First-principles data

| Crystal | Space group | Case | Functional | Workfunction [eV] |
|---|---|---|---|---|
| (100)-oriented YRuSi surface | P4/nmm | 18.7 Å film | HISS | 3.69 |